Computed values

DFT (r2SCAN) run on monoclinic Ba₂SrCa₂Si₂N₆ (C2/c) finished: V/N = 16.6 Å³/atom
r2SCAN+U run on KLiCa2Mn2V4(PO4)6 (P1) finished: V/N = 11.7 Å³/atom
vdW-DF3-opt2 run on Li2(NH3)2AsH (P1) finished: V/N = 10.4 Å³/atom
r2SCAN+rVV10 run on tetragonal Ni₂Cu₄InSb (P-4m2) finished: V/N = 13.3 Å³/atom
r2SCAN+rVV10 run on tetragonal Tl₄SrTe₃ (I4/mcm) finished: V/N = 33.1 Å³/atom
r2SCAN+rVV10 run on trigonal Ti₂In₂O (P-3m1) finished: V/N = 16.3 Å³/atom
DFT (r2SCAN) run on hexagonal AcF₃ (P6₃/mmc) finished: V/N = 15.1 Å³/atom
r2SCAN+rVV10 run on Na12Ag3InCl16 (Im-3m) finished: V/N = 22.2 Å³/atom
r2SCANh run on Ca2LaSbO6 (P21/c) finished: V/N = 13.9 Å³/atom
DFT (r2SCAN) run on orthorhombic PbBe₃ScAlO₇ (Cmc2₁) finished: V/N = 9.9 Å³/atom
DFT (r2SCAN) run on delta-Pd₂Al₃ finished: V/N = 15.9 Å³/atom
rev-vdW-DF2 run on trigonal WBSe₃ (P-3m1) finished: V/N = 19.1 Å³/atom